Simulation summary

crystal & system & functional & remark & potential energy referenced to the undisturbed surface and a distant projectile [eV] \\
\hline
clean (100) surface of tungsten & one impact of a neutral 8 eV He atom, incident along the normal, on a line that passes 1.46 Å from W at the top and 1.59 Å from W at the top, slab at 0 K, at the moment of the greatest force on the projectile & r2SCAN+rVV10 on r2SCAN geometries & not checked against measurements; one trajectory, not a mean & 6.28 \\
clean (111) surface of platinum & one impact of a neutral 4 eV Xe atom, incident at 45° from the normal, on a line that passes 1.08 Å from Pt at the top and 1.87 Å from Pt at the top, slab at 0 K, at the moment of the greatest force on the projectile & PBEsol on r2SCAN geometries & not checked against measurements; one trajectory, not a mean & 1.06 \\
hydrogen-terminated silicon (100) in the 2×1 reconstruction (one H at each end of every dimer) & one impact of a neutral 25 eV Ar atom, incident along the normal, on a line that passes 1.92 Å from Si 1.2 Å below the top and 0.14 Å from Si 2.5 Å below the top, slab at 0 K, at the moment of the greatest force on the projectile & r²SCAN & not checked against measurements; one trajectory, not a mean & 13.77 \\
graphite cut parallel to the (0001) plane & one impact of a neutral 14 eV Ar atom, incident at 45° from the normal, on a line that passes 1.42 Å from C at the top and 0.43 Å from C at the top, slab at 0 K, at the moment of the greatest force on the projectile & PBEsol on r2SCAN geometries & not checked against measurements; one trajectory, not a mean & 3.92 \\